Computed values

crystal, symmetry, case, functional, remark, result
tetragonal Ba2InO6V, No. 123, -, r²SCAN, -, a-axis lattice constant 4.082 Å; unit-cell parameter c 8.206 Å; crystallographic density Dx 6.515 g/cm^3; average nearest-neighbour interatomic distance 2.134 Å
TaSi3C2Ge2, Cmm2, at 5 GPa, GFN1-xTB (tight binding), -, volume per atom 14.9 Å3/atom
trigonal Si7Sn, No. 156, -, WC, -, electronic density of states near the Fermi level (within about 0.2 eV) 0.098 states/eV per atom
SbNbC2, -, "sheet, on the lattice of SbVC2", LDA+U, doubtful, VBM depth below vacuum 6.36 eV
orthorhombic GaInSeTe, No. 46, -1% uniaxial strain along [100], r²SCAN, -, maximum distance from In to its first-shell neighbors 3.598 Å; ⟨ε⊥⟩ 0.283 %
orthorhombic Hf3O8Zr, No. 38, -, GGA-PBE, -, volume per atom 11.4 Å3/atom
Se, P3121, at 4.5 GPa, LDA, -, relative enthalpy ΔH vs. the C2/m polymorph -43.51 meV atom⁻¹
zinc-blende GeSn, -, -, GGA-PBE, -, volume per atom 30.6 Å3/atom